Simulation summary

zircon-type scandium vanadate (I41/amd, tetragonal)
functional: GGA-PBEsol
single-crystal elastic constant C44: 25.52 GPa
polycrystalline Poisson's ratio ν (Hill average): 0.369
polycrystalline longitudinal sound velocity: 7.619 km s⁻¹
transverse elastic wave velocity in the polycrystal: 3.472 km s⁻¹
Debye temperature (elastic): 514.7 K

WC-type niobium mononitride (P-6m2, hexagonal)
functional: r²SCAN
cell parameter a: 2.953 Å
c-axis lattice parameter: 2.876 Å
lab value: a = 2.95 Å (WC type, Nb-rich limit of homogeneity range)

SrCd2As2 (P-3m1, trigonal), Cu on the Cd site (CuCd), 1 out of 12
functional: PET-OMAD-S (machine-learned potential)
ΔE_sub: 0.81 eV

Ti3AlC (Cmcm, orthorhombic), neutral Al vacancy (VAl), supercell size: 30 atoms
functional: MS-PBEl
mean density of states in a window of roughly ±0.4 eV centred on EF: 0.709 states/eV per atom

Ba4SiGe (R-3m)
functional: GW (G₀W₀@r²SCAN)
calculated minimum direct band gap: 0.257 eV

Ba2Zn6In (P-3m1, trigonal)
functional: r²SCAN
volume: 23.0 A^3/atom

Pd3In7 (Im-3m, cubic), Cd on the In site (CdIn) (4-fold site), 1 out of 28
functional: GGA-PBEsol
remark: doubtful
mean density of states in a window of roughly ±0.4 eV centred on EF: 0.251 states/eV per atom

Ga6AlN7 (Cm), neutral Ga vacancy (site 3 of 6), 28-atom cell, from the pure elements
functional: GGA-PBEsol
energy of formation: 7.53 eV

ordered Ba0.75Sr0.25 (C2/m, monoclinic)
functional: SCAN+rVV10
remark: doubtful: it includes the strain energy of another functional's geometry
enthalpy of formation: 0.03 eV per atom

TaTcIrAl (F-43m), (110) surface, 6.5 Å film
functional: rev-vdW-DF2
calculated band-gap energy: 0.00 eV

YScPd(10-10) (P-62m, hexagonal), 18.3 Å thin film
functional: GGA-PBEsol
surface energy per unit area: 1.31 J m-2

Ti6V2CN3 (Cm, monoclinic), Pb on the Ti site (Pb_Ti) (site 1 of 6), 1 out of 18
functional: vdW-DF2
mean density of states in a window of roughly ±0.4 eV centred on EF: 0.707 states/eV per atom

MnCoGe (P63/mmc), (10-10) surface, 7.0 Å film
functional: HSE
total magnetic moment per atom: 1.64 μB/atom

CaRh6Ge3Sb (P-6m2, hexagonal)
functional: mBEEF
mean density of states in a window of roughly ±0.4 eV centred on EF: 0.382 states/eV per atom

Ga3AlN2As2 (Pm), neutral Al-on-As antisite (next to 1 Al and 3 Ga), 32-atom cell
functional: r²SCAN
mean density of states in a window of roughly ±0.4 eV centred on EF: 0.117 states/eV per atom

CaScGa (P4/nmm, tetragonal), neutral N interstitial (N_i), supercell size: 24 atoms
functional: r²SCAN+SOC
mean density of states in a window of roughly ±0.4 eV centred on EF: 0.635 states/eV per atom

TiPt4Se8Te2 (P3m1, trigonal), neutral Te-on-Pt antisite (TePt) (site 3 of 4), supercell size: 45 atoms
functional: r²SCAN+D3(BJ)
spin polarization near the Fermi level: 12.83 %
total magnetization of the cell: 0.485 Bohr magnetons
maximum local spin moment: 0.187 Bohr magnetons

Sc3Ir2Cu (Cmmm), neutral Ir vacancy, 24-atom cell, from the pure elements
functional: LDA
remark: doubtful: it includes the strain energy of another functional's geometry
energy of formation: 2.56 eV

HfTiNbN3(11-20) (P3m1, trigonal), 4.6 Å thin film
functional: r²SCAN
mean density of states in a window of roughly ±0.2 eV centred on EF: 0.550 states/eV per atom

Pd2SeS3 (P21), (100) surface, 5.8 Å film
functional: MS-PBEl
E_vac − E_VBM: 5.35 eV

YScGa (P4/nmm, tetragonal)
functional: PET-MAD-S 1.6 (machine-learned potential)
shear modulus (VRH average): 37.83 GPa
polycrystalline Young's modulus (Hill): 96.02 GPa
single-crystal elastic constant C11: 109.4 GPa
single-crystal elastic constant C12: 49.76 GPa
single-crystal elastic constant C13: 49.34 GPa
single-crystal elastic constant C33: 107.6 GPa

Ti3Ru (Cmcm)
functional: r²SCAN
cell parameter a: 6.464 Å
lattice constant b: 8.965 Å
c-axis lattice parameter: 4.305 Å

dinickel boride (Pnma, orthorhombic)
functional: MS1
mean density of states in a window of roughly ±0.4 eV centred on EF: 0.598 states/eV per atom

Ta2Ru3IrAl2 (P4mm, tetragonal)
functional: HSE
mean density of states in a window of roughly ±0.2 eV centred on EF: 0.343 states/eV per atom

YbAl2Si2(11-20) (P-3m1, trigonal), 4.1 Å thin film
functional: MS-PBEl
remark: doubtful: it includes the strain energy of another functional's geometry
surface energy per unit area: 0.96 J m-2

TaNb2Si2 (P4/mbm, tetragonal)
functional: LDA
mean density of states in a window of roughly ±0.2 eV centred on EF: 0.622 states/eV per atom

ordered Ge0.6Si0.4 (I41/amd, tetragonal)
functional: HSE
volume: 21.7 A^3/atom

Ba2VN3 (Cmce, orthorhombic), Ge on the N site (Ge_N) (site 2 of 3), 1 out of 12
functional: GGA-PBEsol
remark: doubtful
total magnetization of the cell: 0.124 Bohr magnetons
maximum local spin moment: 0.030 Bohr magnetons

Al4Zr2C5 (C2/m), Pb substituting for Al (site 1 of 2), 1 in 12
functional: r²SCAN
cell parameter a: 5.830 Å
lattice constant b: 3.366 Å
c-axis lattice parameter: 14.00 Å
average of the 4 shortest interatomic distances from the doping site: 2.231 Å
relative variation of the volume per atom: 2.924 %

Hf3V8Mo (Cm)
functional: HSE
mean density of states in a window of roughly ±0.4 eV centred on EF: 1.277 states/eV per atom

Ca4LaY3Te8 (R-3m, rhombohedral)
functional: LDA
mean density of states in a window of roughly ±0.4 eV centred on EF: 0.430 states/eV per atom

Bi2Sb4Se3Te6 (Cm, monoclinic), isolated sheet, 2 ML
functional: TM
remark: doubtful
E_vac − E_CBM: 4.50 eV